Formula & Symmetry & Case & Functional & Remark & Result \\
\hline
monoclinic ZrO$_{2}$ & P2$_{1}$/c, No. 14 & fluorine-on-oxygen substitution complexed with a carbon-on-oxygen substitution, charge 0, spin 1/2, on the O site with 4 Zr at a mean 2.21 Å and the O site with 3 Zr at a mean 2.09 Å, about C1 symmetry, nucleus: O with 4 Zr at 2.14 to 2.30 Å, 2.75 Å from the atom with the most spin & PBEsol on HSE06 geometries & this charge is never the stable one; the sign means little, as η is near 1 & oxygen-17 quadrupole coupling constant (QCC) -0.64 MHz \\
CF adsorbed on Ru(0001) already carrying 5.9 I adatoms per square nanometre & - & slab cell with a surface area of 1.02 nm² & rev-vdW-DF2 & - & d$_{min}$(C–Ru), adsorbate C to surface Ru 1.98 angstrom; C–F bond length in the adsorbate 1.36 angstrom \\
zinc-blende BP & - & fluorine-on-phosphorus substitution, charge state -1, 1 unpaired electron, off-center F, free-carrier scattering neglected, defect concentration 1×10²⁰ cm⁻³ & r2SCAN + T-matrix and Boltzmann transport & this method missed its lab check on dopants that give free carriers; leaves out scattering by the defect's spin or reorientation & mean phonon-defect scattering rate τ⁻¹ at 1.5 THz from the mass perturbation V$_{M}$ alone 0.0050 ns⁻¹; mean phonon-defect scattering rate τ⁻¹ at 2 THz from the mass perturbation V$_{M}$ alone 0.016 ns⁻¹; mean phonon-defect scattering rate τ⁻¹ at 3 THz from the mass perturbation V$_{M}$ alone 0.083 ns⁻¹; mean phonon-defect scattering rate τ⁻¹ at 4 THz from the mass perturbation V$_{M}$ alone 0.28 ns⁻¹; mean phonon-defect scattering rate τ⁻¹ at 6 THz from the mass perturbation V$_{M}$ alone 1.8 ns⁻¹; mean phonon-defect scattering rate τ⁻¹ at 8 THz from the mass perturbation V$_{M}$ alone 8.9 ns⁻¹ \\
alpha-Al$_{2}$O$_{3}$ & R-3c, No. 167 & aluminum vacancy defect complexed with a calcium-on-aluminum substitution, in the q = -2 charge state & r²SCAN & such values missed their lab check & initial-state O 1s core-level binding energy shift relative to the pristine crystal for an atom 4.3 Å from the defect center -1.90 eV; initial-state O 1s core-level binding energy shift relative to the pristine crystal for an atom 4.5 Å from the defect center -1.88 eV; initial-state O 1s core-level binding energy shift relative to the pristine crystal for an atom 4.6 Å from the defect center -1.39 eV \\
low-cristobalite SiO$_{2}$ (101) facet terminated by single silanols at 4.9/nm² & - & C atom (bonded to 3 H and C; one of 2 alike) of intact adsorbed InMe2(OiPr), coverage 0.61 × 10¹⁴ cm⁻² & r2SCAN ΔSCF on r2SCAN+rVV10 geometries & its lab check passed, but had no case like this; at best metastable, as a reacted form is lower & C 1s BE (vs. E$_{vac}$ of the adsorbate-free surface, one-point calibration to experiment) 290.11 eV \\
bare monoclinic HfO2(-111) & - & surface Hf atom (bonded to 6 O, and to Co of the adsorbate; 1.1 Å below the adsorbate-free surface's top heavy atom) beside intact adsorbed CoCp(CO)2, coverage 0.76 per nm² & r2SCAN ΔSCF on r2SCAN+rVV10 geometries & its lab check passed, but had no case like this; less sure for a transition metal in a compound & initial-state component of the Hf 4f7/2 binding energy shift with respect to the substrate line 0.09 eV \\
Cu & Fm-3m, No. 225 & Pd impurity on the (111) surface, unreconstructed vicinal (557), A-type steps, 12.4 Å terraces, Pd substituting for a mid-terrace surface Cu atom, one per 7.6 Å of step length & PBEsol & converged only to about 0.04 eV & work function change relative to the clean surface 0.06 eV \\
4H-SiC & - & carbon self-interstitial complexed with a scandium-on-silicon substitution, 4H polytype, charge -2, spin 1/2, on the quasi-cubic site of Si, about Cs symmetry, nucleus: Sc with 5 C at 2.09 to 2.17 Å, part of the defect, 2.09 Å from the atom with the most spin & PBEsol on HSE06 geometries & - & net unpaired spin inside the atomic Voronoi polyhedron 0.111 electrons \\
Al$_{2}$O$_{3}$ film on the Si(001) substrate & - & O atom (bonded to 3 Al at 1.82 to 2.15 Å; 4.8 Å from the defect's centre; 6.5 Å into the amorphous Al2O3 from the interface) at an O vacancy (charge 0; 3.8 Å into the amorphous Al2O3 from the interface) in a stack & PBEsol ΔSCF on HSE06 geometries & atoms' shifts narrowly missed their lab check; one small model of the interface; includes a wider rearrangement of the stack; not converged with the cell's size & O 1s binding energy shift relative to the average inside the defect-free amorphous Al$_{2}$O$_{3}$ 0.49 eV; initial-state contribution to the O 1s core-level shift relative to the mean line position inside defect-free amorphous Al$_{2}$O$_{3}$ 0.87 eV \\
β-Si3N4(0001) with 6.0 F and 6.0 NH per nm² & - & ligand transfer F* + AlCl(CH3)2 → Cl* + AlF(CH3)2, which hands Cl to a top Si atom (originally bonded to 3 N and 1 F), 1.50 nm² cell & ωB97M-V//r2SCAN+rVV10 & r2SCAN+rVV10 missed its lab check on barriers; a higher saddle may lie on the way & activation energy from the adsorbed state 1.57 eV; transition-state energy relative to the separated reactants 0.65 eV; overall activation energy with desorption included, taken as the largest climb from any state to a later one 1.57 eV \\
h-BN & - & magnesium-on-boron substitution complexed with a carbon-on-nitrogen substitution, at the measured lattice, charge +1, spin 1/2, about Cs symmetry, nucleus: N with 2 B at 1.44 Å and 1 Mg at 2.01 Å, with the most spin, mean of 2 alike & HSE06 & - & isotropic ¹⁴N hfcc 51.0 MHz; ¹⁴N anisotropic hyperfine constant b (A∥ = a + 2b) 24.6 MHz; ¹⁴N nuclear quadrupole coupling constant 2.63 MHz; asymmetry parameter η 0.45; net unpaired spin inside the atomic Voronoi polyhedron 0.477 electrons; s-orbital spin population in the atom's PAW sphere 0.024 electrons \\
bare Si(100), with buckled dimers (p(2×2)) & - & Ti atom (bonded to 4 I, and to Si of the surface) of intact adsorbed TiI4, coverage 0.85 per nm² & r2SCAN ΔSCF on r2SCAN+rVV10 geometries & not checked against measurements; at best metastable, as a reacted form is lower; less sure, as electrons probably drifted into a level that the hole pulls down; about the mean of a spin-split line; less sure for a transition metal in a compound & core-level Ti 2p3/2 binding-energy shift (relative to Ti bonded to 4 I in gaseous titanium tetraiodide) -2.92 eV; final-state (screening) part of the Ti 2p3/2 shift (relative to Ti bonded to 4 I in gaseous titanium tetraiodide) -1.65 eV \\
ZrB2 & P6/mmm & Ag migration by the vacancy mechanism, on Zr's site, paired with a vacancy of Zr & optB86b-vdW on r2SCAN geometries & the same calculation in r2SCAN missed its lab check; may not be converged with the cell's size & Q at fixed vacancy concentration 4.62 eV \\
amorphous Zn2SiO4 & - & reaction Si-O + NH3 → Si-NH2 + H-O of one molecule with one Si-O bond, at one 1.6 Å bond picked for a low transition state, with the attacked Si bonded to 4 O, and the leaving O to 1 Si and 1 Zn at an angle of 109° to the bond & PBE0-D3(BJ) on r2SCAN+rVV10 geometries & the same calculation in r2SCAN+rVV10 missed its lab check on reaction energies; a learned potential made the glass; other bonds change too; the search is unsure in glasses with a metal; includes a lasting rearrangement of the glass & Δ$_{r}$E relative to the infinitely separated molecule and glass, negative if exoergic -0.30 eV \\
cassiterite (SnO$_{2}$) & - & antimony-on-tin substitution complexed with an indium-on-tin substitution, charge +1, spin 1/2, about Cs symmetry, nucleus: Sn with 6 O at 2.05 to 2.08 Å, 4.77 Å from the atom with the most spin, mean of 2 alike & r2SCAN on HSE06 geometries & the isotropic part lacks core polarization & Fermi contact term of the ¹¹⁹Sn hyperfine interaction 28.7 MHz; ¹¹⁹Sn dipolar hyperfine coupling T (A∥ = a$_{iso}$ + 2T) -0.40 MHz \\
amorphous ternary oxide containing indium and zinc in a mole ratio of 2 to 1 & - & O atom (bonded to 3 In; 2.78 Å from the defect) at an O vacancy holding one H (charge -1; as H on metal; the missing O was bonded to 2 In and 1 Zn; nearest metals In at 1.4 Å, In at 2.0 Å, Zn at 3.1 Å, Zn at 3.2 Å and In at 3.7 Å) & r²SCAN & not checked against measurements; a learned potential made the glass; metals trap two of the electrons, and in HSE06 such forms are almost never as stable as charge +1; includes a lasting rearrangement of the glass; without the cell's charged background, about 0.2 eV higher per unit of positive charge; with the core hole its sign may differ & initial-state O 1s binding energy relative to the average for oxygen in the defect-free film -0.20 eV; ΔE$_{B}$(O 1s, initial state) with respect to the same site in the defect-free cell 0.20 eV \\